Simulation summary

Ca3Lu8O16Sr (Pmn21)
functional: an estimate of Ce³⁺'s light (r2SCAN+U ΔSCF and a learned potential's force constants)
estimated Stokes shift of the Ce³⁺ emission: 0.32 eV
est. emission FWHM per band (Ce³⁺ doublet, 300 K): 223 meV

SrReO4 (Ama2)
functional: r²SCAN
mean atomic volume: 13.6 Å^3/atom

AlBNP (P3m1), (20-21) facet
functional: r²SCAN
remark: may be polar
specific surface energy: 1.69 J/m2

CuIrO4 (Cmmm)
functional: r²SCAN
net magnetization: 0.00 μ_B/atom

Ba2F7Tl (R-3)
functional: r²SCAN
K0: 66 GPa

Cu2NdO7Sr2 (I4/mmm)
functional: r²SCAN
E_f: -2.11 eV atom⁻¹

As8Ga12Ge14Rb5 (F-43m)
functional: r2SCAN+rVV10
shear elastic modulus: 40 GPa
Young's modulus: 97 GPa

silver bifluoride (AgHF2) (I4/mcm), (112) facet
functional: r²SCAN
specific surface energy: 0.31 J/m2